{"formula": "InGaZnO4 (amorphous, quench rate = 3 K/ps)", "case": "O atom (bonded to 1 In, 1 Ga and 1 Zn; 3.83 Å from the defect) at interstitial H (charge +1; as a hydroxyl; nearest metals Zn at 2.5 Å, Zn at 2.6 Å, In at 2.7 Å, Zn at 2.9 Å and Zn at 3.0 Å)", "xc": "HSE06 on r2SCAN geometries", "remark": "such values missed their lab check; a learned potential made the glass", "electric quadrupole coupling constant C_Q of the O-17 nucleus [MHz]": 3.86}
{"formula": "isolated Sc⁰–Mo⁰ atom pair", "case": "lowest electronic state found, classical scattering by the repulsive part of the potential, Sc striking Mo at rest, by laboratory energy", "xc": "scalar-relativistic r2SCAN", "remark": "not checked against measurements", "−(1/N)(dE/dx)_n at E = 147 eV [eV Å²]": 242, "−(1/N)(dE/dx)_n at E = 441 eV [eV Å²]": 460, "−(1/N)(dE/dx)_n at E = 1469 eV [eV Å²]": 839, "−(1/N)(dE/dx)_n at E = 4406 eV [eV Å²]": 1250}
{"formula": "TiO2 crystallized in the anatase phase", "case": "(100) film at -2% biaxial strain, space group Imma", "xc": "GGA-PBEsol", "remark": "not checked against measurements", "min. optical phonon freq. at Γ (24 atoms/cell, no NAC) [cm^-1]": 45, "Gamma-point frequency of the top optical branch (24-atom cell, nonanalytic term omitted) [cm^-1]": 833}
{"formula": "shorted SrRuO3(001)/PbTiO3(001)/SrRuO3(001) MFM stack (tetragonal P4mm ferroelectric, RuO2 electrode termination)", "case": "13 cation planes thick, ending in PbO, cubic perovskite SrRuO3 strained to fit the film, abrupt single-domain model", "xc": "LDA on r2SCAN+rVV10 geometries", "remark": "not checked against measurements; a band edge is near the Fermi level in r2SCAN+rVV10, so carriers may spill into the film", "out-of-plane electric field in the film (negative when opposite to the polarization) [MV/cm]": -3.9}
{"formula": "the intrinsic stacking fault on (111) in a random fcc Ag0.917Sn0.083 alloy", "case": "without segregation", "xc": "r²SCAN", "remark": "this method missed its lab check", "stacking fault energy (SFE) [mJ/m²]": 1.9}
{"formula": "alpha-N4Si3", "sg": "No. 159", "case": "Si-site Y, on the 6c site with 4 N neighbours at a mean 1.74 Å", "xc": "DD-RSH-CAM", "closest yttrium–nitrogen distance, charge state 0 [Å]": 2.18, "displacement of Y from the lattice site in charge state 0 [Å]": 1.95, "closest yttrium–nitrogen distance, charge state -1 [Å]": 2.08, "displacement of Y from the lattice site in charge state -1 [Å]": 0.18}
{"formula": "monoclinic HfO2", "case": "Hf-site Ba, net spin 0 μB at charge 0 and 1 μB at charge -1", "xc": "r²SCAN", "remark": "one charge is never the lowest (negative U); the host also self-traps holes; such energies were too low in their lab check", "vertical photoionisation energy for hole release from charge state 0 [eV]": 4.39}
{"formula": "gas-phase reaction Zn(tBu)Cl → ZnHCl + Me2C=CH2", "xc": "ωB97M-V//PBE0-D3(BJ)", "remark": "not checked against measurements", "single-step barrier height in enthalpy at 298 K [kJ/mol]": 220.3, "single-step barrier height in Gibbs free energy at 298 K and 1 bar [kJ/mol]": 218, "single-step barrier height in Gibbs free energy at 500 K and 1 bar [kJ/mol]": 216, "single-step barrier height in Gibbs free energy at 700 K and 1 bar [kJ/mol]": 214}